First-principles data

When NaTbTl4Pb2 [I4/mmm] is calculated with PBEsol, the mean linear thermal expansion at 300 K in the full quasi-harmonic approximation by PBEsol is 29.9 10⁻⁶/K and the share of the other modes' expansion at 300 K that stiffening modes cancel, by PBEsol is 0.0 %.